{"compound": "BaMg3PbBiF", "space_group": "P4/nmm", "system": "ion: Mg, by: vacancy", "method": "the learned potential PET-MAD (on structures that it relaxed and DFT didn't)", "migration barrier for Mg by vacancies, by a learned potential [eV]": 0.51}
{"compound": "magnesium orthotellurate", "space_group": "R-3", "system": "ion: Mg, by: vacancy", "method": "the learned potential PET-MAD (on structures that it relaxed and DFT didn't)", "migration barrier for Mg by vacancies, by a learned potential [eV]": 1.57, "migration barrier for Mg by vacancies in all three directions, by a learned potential [eV]": 1.58}